Simulation summary

[optB86b-vdW] ordered AlP0.875As0.125 (P3m1) (remark: doubtful: it includes the strain energy of another functional's geometry): formation energy per atom = -0.63 eV/atom
[DFT-HSE06] CdGeBr6 (R-3): formation energy per atom = -0.63 eV/atom
[DFT-HSE06] In2Ge2S7 (C2/m) (remark: doubtful: it relaxed to a cell whose proportions differ from the given one's by over 8%): formation energy per atom = -0.30 eV/atom
[vdW-DF3-opt1] Pd7Te (Fm-3m): formation energy per atom = -0.10 eV/atom
[DFT-PBEsol] In4Al3As2Sb5 (R3m): formation energy per atom = -0.11 eV/atom
[LAK] Pt4Pd4MgCd (C2/m) (remark: doubtful: it includes the strain energy of another functional's geometry): formation energy per atom = -0.27 eV/atom
[DFT-HSE06] ScTaTi2P2 (I4mm) (remark: doubtful: it includes the strain energy of another functional's geometry): formation energy per atom = -1.12 eV/atom
[PET-OMat-S (machine-learned potential)] Fe6MnPdB4 (Amm2): formation energy per atom = -0.23 eV/atom
[DFT-HSE06] Ta3Ir4Cu (Pmmm): formation energy per atom = -0.56 eV/atom
[DFT-r2SCAN] CsRbHg2Bi2 (P4mm): formation energy per atom = -0.33 eV/atom
[DFT-r2SCAN] Ti2NbC2Si (P63mc): formation energy per atom = -0.88 eV/atom
[optB86b-vdW] Nb4GaSi (I422) (remark: doubtful: it includes the strain energy of another functional's geometry): formation energy per atom = -0.42 eV/atom